First-principles data

formula & space group & system & theory & remark & result \\
\hline
hexagonal niobium mononitride (NbN) & P$\bar{6}$m2, No. 187 & vacancy-assisted Ge migration, substitutional on the N site, paired with V_N & RPBE on r2SCAN geometries & not checked against measurements; a structure wasn't relaxed in its final electronic state; activation energies built on it missed their lab check & migration barrier within the (001) plane 3.51 eV; E$_{m}$ (3D), upper bound 5.32 eV; peak energy of the highest impurity–vacancy exchange step, measured from the most strongly bound impurity–vacancy pair 2.79 eV \\
cubic indium(III) phosphide (InP) & F$\bar{4}$3m, No. 216 & Li_i at the P-terminated core of the 90° Shockley partial, Burgers vector 1/6⟨112⟩, line along ⟨110⟩, glide plane (111), core structure: glide set, with the double-period reconstruction, one defect per 16.7 Å of line & HSE06 on r2SCAN geometries & the same calculation in r2SCAN missed its lab check in Si; only the best place tried, as it's hardly bound or is repelled; includes the potential of a charged line, which depends on the cell & segregation energy to the dislocation for charge state +1, sign chosen so that positive means attraction -0.11 eV \\
cubic ordered Ga$_{0.75}$Al$_{0.25}$P & P$\bar{4}$3m, No. 215 & $\mathrm{Ir_{Al}}$ center, ordered alloy, under the most favorable growth conditions for the defect, Δμ_Ir = -1.21 eV and Δμ_Al = -0.86 eV relative to the elemental phases & r2SCAN with HSE06 band edges & an unsure finite-size correction; not checked against measurements & defect formation energy of the -4 charge state for E$_{F}$ at the valence band edge 11.38 eV \\
CuAu-I ordered In$_{0.5}$Ga$_{0.5}$As & P$\bar{4}$m2, No. 115 & $\mathrm{As_{Ga}}$ center, net spin moment: 0 μB for charge +2, 1 μB for charge +1 & DD-r2SCAN & such barriers missed their lab check, and real ones can be far lower & height of the crossing point above the initial-state minimum in the configuration coordinate diagram, electron capture at q = +2 0.11 eV; Marcus electron-capture barrier, q = +2 0.11 eV; classical thermal barrier for hole capture from the 1D configuration-coordinate model, starting charge state +1 0.00 eV; Marcus-theory energy barrier to hole capture, initial charge +1 0.00 eV \\
process H$_{2}$O + Ti(OH)$_{3}$(NHTiF$_{3}$) → Ti(OH)$_{3}$(NH$_{2}$) + TiF$_{3}$(OH) in the aqueous phase & - & non-ionized species at 1 mol·L⁻¹ in pure water, solvent not modeled explicitly & ωB97M-V/C-PCM//B3LYP-D4 & checked against only a few measurements & free energy of reaction ΔG$_{r}$ (T = 25 °C) -77.6 kJ/mol \\
adsorbate-free Co(0001) & - & O atom (in ClMoO2; bonded to Mo, and to Co of the surface) of the adsorbed product of the step MoO2Cl2 → MoO2Cl* + Cl*, coverage = 1.19/nm2 & r2SCAN on r2SCAN+rVV10 geometries & the product may have lower forms & ground-state QTAIM charge of O -0.91 e; Bader charge on core-ionised O, counting the hole's positive charge -0.65 e; number of electrons gained by the adsorbate on core-hole formation from Bader analysis, which overestimates the charge transfer 0.85 \\
polar orthorhombic (Pca21) HfO2 with Y on 6.25% of the cation sites and compensating vacancies on 1.56% of the O sites & - & clamped to the polar phase's (111) plane at -1% biaxial strain, in its own lowest orientation, one quasi-random Hf30Y2O63 cell & DFT (PBEsol) & not checked against measurements & relative energy with respect to the ferroelectric Pca2_1 film -0.2 meV per formula unit \\
bare Ru(0001) & - & band of the rock of CH3 bonded to Ru and Si (mixed with the rock of CH3 bonded to Si; the highest in wavenumber of 3 such; one mode per cell) at the reacting site after the step SiHMe3 → SiMe3* + H*, 1.0 nm² cell & r2SCAN+rVV10 & such values missed their lab check in r2SCAN+rVV10; the product may have lower forms & harmonic normal-mode frequency 825 cm^-1; harmonic vibrational frequency upon H-to-D isotopic substitution 677 cm^-1 \\
m-zirconium dioxide & - & $\mathrm{H_{i}}$–$\mathrm{Sr_{Zr}}$ center, charge -1, atom: O with 1 H at 0.98 Å, 2 Zr at 2.18 Å, 1 Sr at 2.45 Å and 1 O at 2.55 Å, 1.0 Å from the defect & PBEsol ΔSCF on r2SCAN geometries & such values missed their lab check & O 1s binding energy shift with respect to the corresponding site in the pristine bulk 1.35 eV; O 1s core-level binding energy shift relative to the average over O sites in the perfect crystal 1.12 eV \\
gaseous Re(NH2) & - & name: amidorhenium & G0W0@ωB97X-D3(BJ)//ωB97X-D3(BJ) & not checked against measurements & ionisation energy of occupied level 1, counted from the highest, degenerate levels grouped 6.7 eV; ionisation energy of occupied level 2, counted from the highest, degenerate levels grouped 8.0 eV; ionisation energy of occupied level 3, counted from the highest, degenerate levels grouped 8.8 eV; ionisation energy of occupied level 4, counted from the highest, degenerate levels grouped 9.4 eV; ionisation energy of occupied level 5, counted from the highest, degenerate levels grouped 10.3 eV; ionisation energy of occupied level 6, counted from the highest, degenerate levels grouped 11.5 eV \\
bare Ge(100) p(2×2) surface with tilted dimers & - & N atom (bonded to 2 C and Zr) of intact adsorbed ZrCp(NMe2)3, coverage = 0.78/nm2 & r2SCAN ΔSCF on r2SCAN+rVV10 geometries & its lab check passed, but had no case like this; less sure, as electrons probably drifted into a level that the hole pulls down & N 1s BE (vs. E$_{vac}$ of the adsorbate-free surface, one-point calibration to experiment) 404.05 eV \\
4H-silicon carbide & - & $\mathrm{Au_{i}}$ center, 4H polytype, charge 0, spin 1/2, about C1 symmetry, nucleus: C with 4 Si at 1.79 to 1.90 Å, 1.79 Å from the atom with the most spin & r2SCAN on HSE06 geometries & this charge is never the stable one & Voronoi atomic spin population ρ 0.048 electrons \\